Calculated properties

Task: estimate the PBE+D3(BJ) result for BiSbSe3 (space group No. 8).
Answer: cell volume per atom 26.7 Å³ per atom

Task: estimate the GGA-PBE result for ordered Na1.5Li1.5Bi (space group No. 156).
Answer: heat of formation -0.42 eV/atom

Q: What does GGA-PBE give for zinc-blende AlP (+1.6% biaxial strain in the (110) plane, other dimensions held) (remark: doubtful)?
A: The electron effective mass m* is 0.34 m0.

Task: estimate the SCAN result for YBi2O4Br (space group No. 123) (remark: doubtful: it includes the strain energy of another functional's geometry).
Answer: heat of formation -2.16 eV/atom